{"compound": "gaseous Ru(OMe)2", "system": "name: dimethoxoruthenium", "method": "PBE0-D3(BJ)//ωB97X-D3(BJ)", "remark": "the singlet is spin-contaminated, so the true gap may differ much", "singlet energy relative to the quintet (without ZPE) [eV]": 0.44}
{"compound": "gaseous RuMe⁺", "system": "quintet, cation of: methylruthenium", "method": "ωB97M-V//ωB97X-D3(BJ)", "remark": "the singlet is spin-contaminated, so the true gap may differ much; a ground state's spin is unsure", "singlet energy relative to the quintet (without ZPE) [eV]": 0.44}
{"compound": "gaseous RuCp⁻", "system": "quintet, anion of: (cyclopentadienyl)ruthenium", "method": "ωB97M-V//ωB97X-D3(BJ)", "remark": "the singlet is spin-contaminated, so the true gap may differ much; a ground state's spin is unsure", "singlet energy relative to the quintet (without ZPE) [eV]": 0.31}
{"compound": "gaseous WCl2", "system": "name: tungsten dichloride", "method": "r2SCAN-D4//ωB97X-D3(BJ)", "remark": "the singlet is spin-contaminated, so the true gap may differ much; a ground state's spin is unsure", "singlet energy relative to the quintet (without ZPE) [eV]": 0.49}